DFT results

| Compound | System | Method | Remark | Mean ICOHP of the intact O–Ti back bonds before modification, for surface O bonded to 1 H of the added atoms [eV] | Back-bond strength as mean ICOHP after modification, intact O–Ti bonds of surface O bonded to 1 added H [eV] |
|---|---|---|---|---|---|
| initially clean rutile TiO₂(110) with 1.7 adsorbed HBr molecules per nm² | in-plane supercell area: 1.15 nm2 | r²SCAN+rVV10 | from a provisional projection; sensitive to the slab's thickness | -6.06 | -3.73 |